Simulation summary

Calculations on H_i near the a-Y2O3/a-SiO2 interface (z = 2.0 Å into a-SiO2 (z = 0 at interface 1), nearest bonded atoms 1 O at q = +1 and 1 Si at q = -1) with HISS (remark: one site in one model; includes a wider rearrangement of the stack; not converged with the cell's size; the same calculation in HSE06 missed its lab check) yield a (+1/-1) charge transition level above the VBM of amorphous Y2O3 of 3.70 eV.